Simulation summary

Ca2Ta2Ni11Pd (I4/mmm) / DFT-LDA / N(E) within ~0.4 eV of E_F: 0.909 states/eV per atom
Ti5Ru3Ga2 (P3m1) / r2SCAN meta-GGA / average volume per atom: 15.6 A^3/atom
Ni3In2Bi (P6/mmm, no. 191), +2.25% biaxial strain in the (0001) plane / r2SCAN meta-GGA / N(E) within ~0.2 eV of E_F: 0.704 states/eV per atom / elastic strain energy: 11.18 meV atom⁻¹ / average in-plane normal stress (+ tensile, − compressive): 4.345 GPa
SrZn2YTe4 (P2/m) / r2SCAN meta-GGA / N(E) within ~0.2 eV of E_F: 0.455 states/eV per atom / G_VRH: 11.43 GPa / modulus of elasticity (Hill average): 31.19 GPa / Hill-averaged Poisson ratio: 0.364 / polycrystalline longitudinal sound velocity: 3.061 km s⁻¹ / shear sound speed (polycrystalline): 1.417 km s⁻¹